According to vdW-DF-cx, the (010) surface of Ti3ZnAl (space group Cmcm) (10.3 Å film) has a DOS near E_F (about ±0.2 eV) of 1.605 states/eV per atom. According to PBEsol, the (110) face of L21 InPd2Gd (4.8 Å thin film) (remark: doubtful) has a DOS near E_F (about ±0.2 eV) of 1.059 states/eV per atom. At the LDA level, the (110) surface of Pd8Cu (space group I4/mmm) (5.8 Å film) shows a DOS near E_F (about ±0.2 eV) of 1.800 states/eV per atom. According to HSE06, the (100) face of PdBaSiGe2 (space group I4mm) (6.8 Å thin film) (remark: doubtful) has a DOS near E_F (about ±0.2 eV) of 0.372 states/eV per atom. According to PBEsol, ZnAg4Pd5 (space group P4/mmm) has a DOS near E_F (about ±0.2 eV) of 0.396 states/eV per atom, a polycrystalline shear modulus in the Voigt-Reuss-Hill approximation of 47.35 GPa, a VRH Young's modulus of 129.1 GPa, an elastic stiffness coefficient c11 of 214.8 GPa, an elastic stiffness coefficient c12 of 107.0 GPa and an elastic stiffness coefficient c13 of 147.2 GPa. According to HSE12s, a (001)-oriented film of Y2Sb (thickness ≈ 8 Å, Lu substituted for the outermost Y) has a DOS near E_F (about ±0.2 eV) of 0.701 states/eV per atom. According to LDA, the (111) face of body-centered cubic V (16.2 Å thin film) has a DOS near E_F (about ±0.2 eV) of 1.677 states/eV per atom. At the HSE06 level, Cu2RhFe (space group I-4m2) shows a DOS near E_F (about ±0.2 eV) of 0.306 states/eV per atom, a DOS spin polarization near E_F of -31.97 % and a maximum local spin moment of 3.607 μ_B. At the rev-vdW-DF2 level, the (101) face of Sn4Pd (space group P4/nbm) (8.5 Å thin film) shows a DOS near E_F (about ±0.2 eV) of 0.367 states/eV per atom. At the HISS level, PdTa (space group P4/mmm) shows a DOS near E_F (about ±0.2 eV) of 0.578 states/eV per atom and a mean magnitude of the group velocity on the Fermi surface of 6.496 10⁵ m/s. At the PBEsol+SOC level, the (010) face of Co2MoTi3Si3 (space group Amm2) (5.4 Å thin film) shows a DOS near E_F (about ±0.2 eV) of 0.939 states/eV per atom, a maximum local spin moment of 0.631 μ_B and a largest single-atom μ_orb (magnitude) of 0.046 μ_B. According to BLYP, the (11-20) face of AlCrZrC (space group P-6m2) (6.1 Å thin film) has a DOS near E_F (about ±0.2 eV) of 0.613 states/eV per atom, a DOS spin polarization near E_F of 6.83 % and a maximum local spin moment of 1.814 μ_B. According to BEEF-vdW, a (10-11)-oriented film of Al (≈11-Å-thick layer) has a DOS near E_F (about ±0.2 eV) of 0.485 states/eV per atom. At the r2SCAN level, the (101) face of Pb2AlZr5 (space group I4/mcm) (7.4 Å thin film) shows a DOS near E_F (about ±0.2 eV) of 0.958 states/eV per atom. According to BEEF-vdW, a (110)-oriented film of ZnAuPdMg (thickness ≈ 13 Å, Cu substituted for the outermost Au) has a DOS near E_F (about ±0.2 eV) of 0.392 states/eV per atom. According to r²SCAN+SOC, the (111) face of GaTi3 (space group Pm-3m) (9.2 Å thin film) has a DOS near E_F (about ±0.2 eV) of 1.316 states/eV per atom. According to rev-vdW-DF2, the (100) face of Al8Cu (space group I4/mmm) (8.4 Å thin film) has a DOS near E_F (about ±0.2 eV) of 0.349 states/eV per atom. According to LDA, Ta2Te3 (space group P21/m) has a DOS near E_F (about ±0.2 eV) of 0.385 states/eV per atom. According to vdW-DF2, a 2D slab of HfSeTe (space group P-3m1) (thickness of 5 layers) has a DOS near E_F (about ±0.2 eV) of 0.135 states/eV per atom. According to PBEsol, the (100) face of RuO2 (space group C2/m) (13.8 Å thin film) has a DOS near E_F (about ±0.2 eV) of 0.580 states/eV per atom. At the HISS level, the (11-20) face of Mo2C (space group R-3m) (8.9 Å thin film) shows a DOS near E_F (about ±0.2 eV) of 0.492 states/eV per atom. According to PBEsol, the (100) surface of MgMnGe (space group P4/nmm) (9.6 Å film) has a DOS near E_F (about ±0.2 eV) of 0.718 states/eV per atom, a DOS spin polarization near E_F of -13.44 % and a maximum local spin moment of 2.725 μ_B. At the r2SCAN level, the (110) face of GaCuGe (space group F-43m) (6.1 Å thin film) shows a DOS near E_F (about ±0.2 eV) of 0.496 states/eV per atom. At the TM level, Pd5Pt (space group C2/m) shows a DOS near E_F (about ±0.2 eV) of 2.106 states/eV per atom. At the HISS level, the (010) face of ZnRu6V5 (space group Cmmm) (6.3 Å thin film) shows a DOS near E_F (about ±0.2 eV) of 0.672 states/eV per atom. According to rVV10, PuIr2Si2 (space group P4/nmm) (remark: not the ground state) has a DOS near E_F (about ±0.2 eV) of 1.568 states/eV per atom, a DOS spin polarization near E_F of 68.96 % and a maximum local spin moment of 4.750 μ_B. At the LDA level, NiZrHf2 (space group P4/mmm) shows a DOS near E_F (about ±0.2 eV) of 0.852 states/eV per atom and a mean magnitude of the group velocity on the Fermi surface of 3.192 10⁵ m/s. At the r²SCAN+SOC level, the (100) face of InPtMg (space group I4mm) (8.7 Å thin film) shows a DOS near E_F (about ±0.2 eV) of 0.326 states/eV per atom. According to HSE06, the (11-20) face of ZrHf2N2 (space group R3m) (6.4 Å thin film) has a DOS near E_F (about ±0.2 eV) of 0.596 states/eV per atom. According to r2SCAN, Ag2Pd3Sn (space group C2/m) has a DOS near E_F (about ±0.2 eV) of 0.316 states/eV per atom. According to vdW-DF3-opt1, the (101) face of Ga4V2Hf (space group I4/mmm) (16.0 Å thin film) has a DOS near E_F (about ±0.2 eV) of 0.607 states/eV per atom. According to vdW-DF3-opt1, the (10-11) face of Al2LaC2 (space group P-3m1) (5.5 Å thin film) has a DOS near E_F (about ±0.2 eV) of 0.439 states/eV per atom.